Simulation summary

* Ru(0001), with a full layer of H in fcc hollows, surface Ru atom (bonded to 3 H and 9 Ru, and to N of the adsorbate; 0.1 Å above the adsorbate-free surface's top heavy atom) beside intact adsorbed N2H4, coverage 0.99 per nm²: RPBE ΔSCF on r2SCAN+rVV10 geometries Ru 3d5/2 BE (vs. EF, one-point calibration to experiment) 279.98 eV, ΔBE(Ru 3d5/2) vs. the substrate peak -0.02 eV